First-principles data

| compound | symmetry | system | method | remark | substitutional energy [eV] |
|---|---|---|---|---|---|
| Hf₂CSn | R3̄m | yttrium-on-hafnium substitution, 1 in 14 | optB88-vdW | doubtful: it includes the strain energy of another functional's geometry | -0.03 |
| B8 AlAs | - | bismuth-on-aluminum substitution, 1 in 18 | SevenNet-l3i5 (machine-learned potential) | - | 1.49 |
| D019 MoIr₃ | - | strontium-on-molybdenum substitution, 1 in 6 | PET-MAD-S 1.6 (machine-learned potential) | - | 2.77 |
| Be₃CdZn₂Te₆ | P3m1 | bromine-on-tellurium substitution (site 2 of 6), 1 in 24 | DFT (PBEsol) | - | 0.82 |
| SrBi₂O₄ | C2/m | sulfur-on-oxygen substitution (site 2 of 4), 1 in 16 | DFT-LDA | doubtful: it includes the strain energy of another functional's geometry | 2.22 |
| Cs₂LiPO₄ | Cmc2₁ | magnesium-on-lithium substitution, 1 in 4 | DFT (PBEsol) | - | 1.86 |
| Ge₃Si₈C | P3m1 | arsenic-on-silicon substitution (site 5 of 8), 1 in 32 | r²SCAN+SOC | doubtful: it includes the strain energy of another functional's geometry | 0.08 |
| cubic CaSiO₃ perovskite | - | rhodium-on-silicon substitution, 1 in 8 | DFT-LDA | - | 8.06 |
| fergusonite LaNbO₄ | - | silver-on-niobium substitution, 1 in 4 | DFT (r2SCAN) | - | 13.52 |
| PdZnIn₄ | P4/mmm | aluminum-on-indium substitution, 1 in 16 | DFT (r2SCAN) | - | 0.12 |
| VCo₂Pt | P4/mmm | copper-on-cobalt substitution, 1 in 16 | DFT (PBEsol) | - | 0.55 |
| Sn₃Si₄Ge₇ | R3 | carbon-on-germanium substitution (site 2 of 3), 1 in 14 | DFT (r2SCAN) | - | 2.07 |
| Sn₄Ge₃Si₃ | Cm | bismuth-on-germanium substitution (site 1 of 3), 1 in 9 | hybrid DFT (HSE06) | doubtful: it includes the strain energy of another functional's geometry | 0.78 |
| CrB-type WB | - | titanium-on-tungsten substitution, 1 in 14 | DFT (r2SCAN) | - | -2.17 |
| Si₂GeSn | P3m1 | magnesium-on-tin substitution (next to 3 Ge and 1 Si), 1 in 12 | MS1 | doubtful: it includes the strain energy of another functional's geometry | 0.52 |
| Ti₂Nb₄N₃ | Cm | tungsten-on-niobium substitution (site 3 of 3), 1 in 12 | DFT (r2SCAN) | - | 0.98 |